Compound & Space group & System & Theory & Result & experiment \\
\hline
hexagonal LaNiZn$_4$ & P$\bar{6}$m2 & - & MACE-MPA-0 (machine-learned potential) & mean atomic volume 17.2 Å³/atom & - \\
Cu2InScO4 & P2/m & - & DFT-PBEsol & lowest ω$_{opt}$(Γ) (< 0 if imaginary) 34.90 cm^-1; directionally averaged lattice thermal conductivity κ$_L$ at room temperature 14.40 W/(m·K); isotopically pure lattice thermal conductivity κ$_{pure}$ at room temperature, averaged over x, y and z 14.59 W/(m·K) & - \\
cubic AuAl & Pm$\bar{3}$m & - & MS2 & calculated E$_g$ 0.00 eV & AuAl (phase not stated): band gap = 0 eV (metallic, no gap) \\
Al2Se2ClBr & Cm & on the lattice of Al2Te2ClBr & r²SCAN+D3(BJ) & calculated E$_g$ 3.25 eV & - \\